DFT results

compound	space group	functional	result
ordered InAs0.8Sb0.2	I-4, tetragonal	PBE	cell parameter a 9.921 Å; lattice constant c 6.282 Å
ordered Ba0.5Sr0.5NbO3	Fm-3m, cubic	PBE	cell parameter a 8.192 Å